First-principles data

| compound | space group | case | theory | remark | result |
|---|---|---|---|---|---|
| BeZn5Se6 | P3m1, #156 | - | GGA-PBEsol | - | Debye temperature derived from elastic moduli 287.4 K |
| SrZnO2 (strontium zincate) | R-3m, #166 | -2.4% equibiaxial strain in (0001) | r²SCAN | - | energy relative to the unstrained structure 6.939 meV atom⁻¹; average of the two in-plane principal stresses (tension taken as positive) -2.394 GPa |
| ZrIr2In | P4/mmm, #123 | - | MACE-MPA-0 (machine-learned potential) | - | V/N 17.3 Å³ per atom |
| Sc4In3N7 | R3m | - | HSE12s | - | average electron effective mass 0.56 mₑ |
| Ca4AuGa | P4/mmm, #123 | - | WC | - | E_f -0.46 eV atom⁻¹ |
| Rb2PbZnF6 | Fm-3m, #225 | - | LAK | - | theoretical bandgap energy 4.55 eV |
| Al3PAs2 | I-4m2, #119 | +2% biaxial (001) strain at constant perpendicular cell length | PET-MAD-S 1.6 (machine-learned potential) | - | energy relative to the unstrained structure 8.537 meV atom⁻¹; average of the two in-plane principal stresses (tension taken as positive) 2.978 GPa |
| InAl5P3Sb3 | P3m1 | - | r²SCAN | without LO-TO splitting | highest phonon wavenumber at q = 0 (without LO–TO splitting) 439 cm^-1 |